Co2PdSi3 (space group P4mm) | LDA | magnetic moment: 0.01 Bohr magnetons per atom
L10 CoPd | PBEsol | magnetic moment: 1.13 Bohr magnetons per atom [measured: CoPd (phase not stated): saturation moment per atom 1.16 μB]
Fe11Ni (space group P-6m2), on the lattice of Ru11Ni | PBE | magnetic moment: 2.56 Bohr magnetons per atom
Fe2GeSi (space group P-6m2), under biaxial strain of +3% in the (0001) plane | r2SCAN | magnetic moment: 0.95 Bohr magnetons per atom [measured: unstrained FeSi0.5Ge0.5 (alloy, cubic FeSi type, P213): saturation moment per atom 0.1 μB (polycrystal, 5 K, spontaneous moment, SQUID magnetometry)]
CoTi (space group Pm-3m), under biaxial strain of +0.75% in the (001) plane | LDA (remark: doubtful) | magnetic moment: 0.00 Bohr magnetons per atom
Ga2LaNi3 (space group P-62m) | PBE | magnetic moment: 0.00 Bohr magnetons per atom
FeNiO2 (space group Imma) | LDA | magnetic moment: 1.42 Bohr magnetons per atom
MgO6ReSr2 (space group Fm-3m) | r2SCAN | magnetic moment: 0.10 Bohr magnetons per atom
Ba2LaRuS6 (space group R-3), at a pressure of 1.5 GPa | PBE | magnetic moment: 0.30 Bohr magnetons per atom
Cu3Au-type MnNi3 | PBE | magnetic moment: 1.24 Bohr magnetons per atom [measured: saturation moment per atom 1.02 μB (Cu3Au type (L1_2))]
Li2VNbSe6 (space group P4/m), on the lattice of Li2TaNbSe6 | PBE | magnetic moment: 0.02 Bohr magnetons per atom
MnN2Si (space group Pna21), ferromagnetic | mBJ | magnetic moment: 1.25 Bohr magnetons per atom